{"formula": "MoSi₂C₃", "sg": "P6₃mc, #186", "xc": "r2SCAN", "electronic density of states near the Fermi level (within about 0.4 eV) [states/eV per atom]": 0.291}
{"formula": "AlPt₆Mg₅", "sg": "Immm, #71", "case": "neutral Mg monovacancy (site 1 of 3), 24-atom simulation cell", "xc": "r2SCAN", "electronic density of states near the Fermi level (within about 0.4 eV) [states/eV per atom]": 0.222}
{"formula": "LaRhSiN", "sg": "P4/nmm", "xc": "HSE06", "theoretical bandgap energy [eV]": 0.00}
{"formula": "Au₂Rb₄O", "sg": "C2/m, #12", "case": "(010) face, film thickness 6.5 Å", "xc": "HISS+SOC", "electron affinity [eV]": 1.57}
{"formula": "Nb₂PdS₆", "sg": "C2/m, #12", "case": "neutral S monovacancy (site 1 of 3), 27-atom simulation cell", "xc": "optB88-vdW", "electronic density of states near the Fermi level (within about 0.4 eV) [states/eV per atom]": 0.303}
{"formula": "CuNiPd", "sg": "I4mm, #107", "case": "(110) face, film thickness 9.4 Å", "xc": "MACE-MPA-0 (machine-learned potential)", "specific surface energy [J m⁻²]": 1.60}
{"formula": "FeSrBa₂O₆", "sg": "I4/m, #87", "case": "(100) face, film thickness 8.8 Å", "xc": "HSEsol", "largest local spin magnetic moment μ_spin [μB]": 2.799}
{"formula": "MgCu4Sn-type Ni₄LaMg", "case": "neutral La monovacancy, 24-atom simulation cell", "xc": "PBEsol", "electronic density of states near the Fermi level (within about 0.4 eV) [states/eV per atom]": 0.974}
{"formula": "Ga₂AuPt", "sg": "Pmc2₁, #26", "case": "(110) face, film thickness 9.3 Å", "xc": "PBEsol", "theoretical bandgap energy [eV]": 0.00}
{"formula": "AlIr₈", "sg": "I4/mmm, #139", "case": "(001) face, film thickness 3.8 Å", "xc": "PBEsol", "specific surface energy [J m⁻²]": 3.09}
{"formula": "NbPtGe", "sg": "Pnma", "case": "(010) surface, 3.9 Å film", "xc": "PBEsol", "specific surface energy [J m⁻²]": 1.97}
{"formula": "Al₆RhIr₅", "sg": "Cmmm, #65", "xc": "SevenNet-0 (machine-learned potential)", "minimum optical phonon frequency ω_min at the Γ point (imaginary modes negative) [cm-1]": 52.34}
{"formula": "ZnGeO3", "sg": "Pnma", "case": "(100) surface, 10.1 Å film", "xc": "HSE12s", "VBM depth below vacuum [eV]": 7.93}
{"formula": "PbY₆GeC₂", "sg": "Fm-3m, #225", "xc": "r2SCAN", "electronic density of states near the Fermi level (within about 0.4 eV) [states/eV per atom]": 0.427, "Hill shear modulus [GPa]": 65.70, "Hill-averaged Young's modulus [GPa]": 156.9, "enthalpy of mixing ΔH_mix from the Pm-3m end members Y₃GeC and Y₃PbC [meV atom⁻¹]": 5.897, "Poisson's ratio νH in the Hill approximation": 0.194, "polycrystalline longitudinal sound velocity [km s⁻¹]": 5.346}
{"formula": "beryllium diphosphide (BeP₂)", "sg": "P2₁/c, #14", "case": "neutral Be-on-P antisite (site 2 of 4), 24-atom supercell, Be-rich conditions", "xc": "r2SCAN", "E_f [eV]": 2.16}
{"formula": "La5Ag3", "sg": "P4/mmm", "xc": "HSE06", "theoretical bandgap energy [eV]": 0.00}
{"formula": "Si8C2Sn3Ge3", "sg": "C2", "xc": "optB88-vdW", "remark": "doubtful: it includes the strain energy of another functional's geometry", "enthalpy of mixing ΔH_mix from the Pmm2 end members Si₄CGe₃ and Si₄CSn₃ [meV atom⁻¹]": 20.64}
{"formula": "Nb₂Ta₂CN₃", "sg": "P-3m1, #164", "case": "(11-20) face, film thickness 7.7 Å", "xc": "TASK", "work function Φ [eV]": 3.41}
{"formula": "Al₃Ga₅Sb₈", "sg": "Amm2, #38", "case": "neutral Ga monovacancy (site 2 of 3), relative to the pure elements, supercell of 32 atoms", "xc": "PET-OMAD-S (machine-learned potential)", "E_f [eV]": 2.13}
{"formula": "BaAuZnIn", "sg": "R3m", "xc": "r2SCAN+SOC", "remark": "doubtful: it includes the strain energy of another functional's geometry", "formation energy per atom [eV/atom]": -0.51}
{"formula": "Ca4H2F2Br3Cl", "sg": "Fmm2", "xc": "rVV10", "bulk modulus B [GPa]": 32}
{"formula": "ScLuY₂O₆", "sg": "P-6m2, #187", "case": "Cl atom occupying an O lattice site (next to 3 Lu), substitution level 1/18", "xc": "GAM", "remark": "doubtful", "total spin magnetic moment of the cell [μB]": 0.387, "largest local spin magnetic moment μ_spin [μB]": 0.065}
{"formula": "RhMnCl₆", "sg": "C2, #5", "case": "two-dimensional crystal, 2-layer stack", "xc": "HSE06", "VBM depth below vacuum [eV]": 7.68}
{"formula": "magnesium metasilicate ilmenite", "case": "Cu atom occupying a Si lattice site, substitution level 1/8", "xc": "r2SCAN", "total spin magnetic moment of the cell [μB]": 1, "largest local spin magnetic moment μ_spin [μB]": 0.566}